First-principles data

compound; space group; system; theory; remark; result
Pt2PdBaO6; Cmmm; on the lattice of SrPdPt2O6; MACE-MPA-0 (machine-learned potential); -; "Hill shear modulus 44.90 GPa; Hill-averaged Young's modulus 124.6 GPa; ν_H 0.388; longitudinal sound speed in the polycrystalline material 5.073 km/s; polycrystalline transverse sound velocity 2.170 km/s; θ_D from the mean sound velocity 312.9 K"
Mg2CuGaSe4; Aem2; -; PET-MAD-S 1.6 (machine-learned potential); -; "Hill shear modulus 22.13 GPa; Hill-averaged Young's modulus 58.44 GPa; ω_max(Γ) of the simulation cell 317.9 cm-1; configurational energy (I-42m ordering taken as zero) 6.763 meV/atom; ν_H 0.320; longitudinal sound speed in the polycrystalline material 4.418 km/s"
Pd6FeMg; Cmmm; -; EAM (force field); -; "Hill shear modulus 35.70 GPa; Hill-averaged Young's modulus 99.67 GPa; ω_max(Γ) of the simulation cell 364.4 cm-1; configurational energy (I4mm ordering taken as zero) 8.421 meV/atom; ν_H 0.396; longitudinal sound speed in the polycrystalline material 4.575 km/s"
CdZn4Se3Te2; Cm; -; Stillinger-Weber (force field); -; "Hill shear modulus 29.35 GPa; Hill-averaged Young's modulus 77.02 GPa; ν_H 0.312; longitudinal sound speed in the polycrystalline material 4.400 km/s; polycrystalline transverse sound velocity 2.301 km/s; θ_D from the mean sound velocity 258.9 K"
AgCu4Pd; F-43m; -; MACE-MPA-0 (machine-learned potential); -; "Hill shear modulus 48.85 GPa; Hill-averaged Young's modulus 128.8 GPa; elastic modulus C11 169.7 GPa; elastic modulus C12 92.29 GPa; elastic modulus C44 57.09 GPa; ν_H 0.318"
HgCd2S3; Cc; -; PET-OMat-S (machine-learned potential); -; "Hill shear modulus 17.45 GPa; Hill-averaged Young's modulus 47.08 GPa; ν_H 0.349; longitudinal sound speed in the polycrystalline material 3.709 km/s; polycrystalline transverse sound velocity 1.787 km/s; θ_D from the mean sound velocity 200.8 K"
Ba2SBr2; R-3m; on the lattice of Pb2SBr2; rev-vdW-DF2; -; "Hill shear modulus 13.56 GPa; Hill-averaged Young's modulus 37.29 GPa; elastic modulus C11 69.03 GPa; elastic modulus C12 33.98 GPa; elastic modulus C13 43.62 GPa"
SnPb2ZnS4; C2/m; -; r2SCAN meta-GGA; doubtful: it relaxed to a cell whose proportions differ from the given one's by over 8%; "Hill shear modulus 19.31 GPa; Hill-averaged Young's modulus 47.65 GPa; ν_H 0.234; longitudinal sound speed in the polycrystalline material 3.022 km/s; polycrystalline transverse sound velocity 1.781 km/s"